Simulation summary

The reaction Hf-O + HCl → Hf-Cl + H-O of one molecule with one Hf-O bond in vitreous HfSiO₄ (at one 1.95 Å bond picked for a low product, with the attacked Hf bonded to 6 O, and the leaving O to 2 Hf at an angle of 107° to the bond) was studied in r²SCAN+rVV10 (remark: this method missed its lab check on reaction energies; a learned potential made the glass; other bonds change too; the search is unsure in glasses with a metal; the molecule splits at another bond first; the attacked bond doesn't fully break), where its reaction energy (from the free gas and the empty glass, negative if favourable) equals -1.46 eV.
Within r²SCAN+rVV10//rev-vdW-DF2, HCN* → CN* + H* on Ru(0001) (remark: not checked against measurements) is found to have a reaction energy (each species adsorbed separately) of -0.20 eV.
Within RPBE//rev-vdW-DF2, the reaction Mo(Cp)* + O* → Mo(cyclo[CCHCHCHCH])* + OH* on Mo(321) (remark: this method puts whole depositions too far uphill) is found to have a reaction energy (each species adsorbed separately) of 0.12 eV.
CHCHCC(a) → C₂H₂(a) + C2(a), RhAl(110), Al/Rh termination was studied in r²SCAN+rVV10//rev-vdW-DF2 (remark: not checked against measurements), where its reaction energy (each species adsorbed separately) equals -0.21 eV.
The reaction N-H* + Ta(NtBu)(NMe2)3 → N-Ta(NHtBu)(NMe2)3* (Ta(NtBu)(NMe2)3 = (tert-butylimido)tris(dimethylamido)tantalum) on amorphous Si₃N₄ with surface densities of 4.3 NH₂ and 4.3 NH per nm² (1.16 nm² cell) was studied in ωB97M-V//r²SCAN+rVV10 (remark: not checked against measurements; its edge-sharing tetrahedra may be unusually reactive; one patch of a glass that a learned potential made; the slab has a lower form), where its reaction energy (from the separated reactants to the adsorbed products) equals -1.51 eV.
Within RPBE//rev-vdW-DF2, SiFN(CH₃)₂(a) → N(CH₃)₂(a) + SiF(a), NiSi(111), Ni/Si termination (remark: not checked against measurements; the surface itself rearranges) is found to have a reaction energy (each species adsorbed separately) of -0.49 eV.
Within optB88-vdW//rev-vdW-DF2, H loss from CH₂OH* to give CHOH* and H* on the Si-terminated (101̄1) facet of hexagonal-phase MoSi₂ (remark: not checked against measurements; the surface itself rearranges) is found to have a reaction energy (each species adsorbed separately) of 0.14 eV.
Within PBE0-D3(BJ) on r²SCAN+rVV10 geometries, the reaction Si-O + H2O → Si-OH + H-O of one molecule with one Si-O bond in amorphous organosilicate dielectric (SiCOH) with a CH₂ bridge fraction of 0.25 (model composition Si₃₂C₁₆O₄₈H₃₂) (at one 1.63 Å bond picked for a low transition state, with the attacked Si bonded to 3 O and 1 C, and the leaving O to 2 Si at an angle of 138° to the bond) (remark: the same calculation in r2SCAN+rVV10 missed its lab check on reaction energies; the glass is a bond-switching model) is found to have a reaction energy (from the free gas and the empty glass, negative if favourable) of -0.24 eV.
Within RPBE//rev-vdW-DF2, the reaction Hf(CH3NCH2)(N(CH3)2)3* → Hf(N(CH3)2)3* + CH3NCH2* on Hf/N-terminated HfN(100) (remark: this method puts whole depositions too far uphill; the program warned about an electronic state) is found to have a reaction energy (each species adsorbed separately) of 0.11 eV.
The reaction [C5H6N]* + Ru(tmm)(CO)3 → [C5H6N]Ru(tmm)(CO)2* + CO (Ru(tmm)(CO)3 = tricarbonyl(trimethylenemethane)ruthenium) at a full inhibitor layer of pyridine (bound by pyridine + H* → C5H6N*; 1.4 per nm²) on a-TiO₂ with a surface OH coverage of 4.1 per nm² (1.46 nm² cell) was studied in HSE06-D3(BJ)//r²SCAN+rVV10 (remark: not checked against measurements; a product has no bond to the surface, and might desorb; one patch of a glass that a learned potential made; other bonds change too; the reference layer relaxed to a lower form), where its reaction energy (from the separated reactants to the adsorbed products) equals 0.94 eV and its reaction energy (from the separated reactants to the separated products) equals 1.15 eV.
The etch step H(g) → H (on its neighbour Si), with the surface's Ge-Si parted (the first reaction of H• near the Ge-Si back bond of (*Si)2GeF2; once the site has reacted with 1 F2) on Si0.5Ge0.5(100)-(2×1), with one F on each dimer atom (at a site where one Si atom starts bonded to Si at 2.35, Ge at 2.39, Ge at 2.39, Ge at 2.40 Å, 1.22 nm² cell) was studied in r²SCAN+rVV10 (remark: not checked against measurements; one random arrangement of the alloy), where its reaction energy (from the separated reactants to the product) equals -1.05 eV.
the elementary step acacH* → acac* + H* on the (111) surface of iridium (Hacac: acetylacetone (enol), acac: acetylacetonate) was studied in optB88-vdW//rev-vdW-DF2 (remark: not checked against measurements), where its reaction energy (each species adsorbed separately) equals -0.12 eV.
the reaction NbH(Cp)* → Nb(Cp)* + H* on Si-terminated NbSi2(10-12) was studied in RPBE//rev-vdW-DF2 (remark: this method puts whole depositions too far uphill), where its reaction energy (each species adsorbed separately) equals -0.10 eV.
Within r²SCAN+rVV10, the reaction Ru(tmm)(CO)3 → Ru(tmm)(CO)2* + CO (Ru(tmm)(CO)3 = tricarbonyl(trimethylenemethane)ruthenium) at a full inhibitor layer of aniline (bound by aniline → C6H6N* + H*; 1.4 per nm²) on dried a-SiO₂ with strained, exposed Si sites and 1.4 free OH/nm² (1.45 nm² cell) (remark: not checked against measurements; one patch of a glass that a learned potential made; the slab has a lower form) is found to have a reaction energy (from the separated reactants to the adsorbed products) of 0.67 eV and a reaction energy (from the separated reactants to the separated products) of 0.80 eV.
the decomposition of adsorbed acetylacetonate to CH₃C(O)CHC(CH₂)O* and H* over Cu(111) (acac: acetylacetonate) was studied in RPBE//rev-vdW-DF2 (remark: not checked against measurements), where its reaction energy (each species adsorbed separately) equals 0.93 eV.
Within ωB97M-V//r²SCAN+rVV10, the reaction N-H* + SiH3Cl → N-SiH3* + HCl on amorphous Si₂N₂O surface terminated with 1.7 NH₂, 3.4 OH and 3.4 NH groups per nm² (1.18 nm² cell) (remark: not checked against measurements; its edge-sharing tetrahedra may be unusually reactive; one patch of a glass that a learned potential made; the slab has a lower form) is found to have a reaction energy (from the separated reactants to the separated products) of 0.34 eV.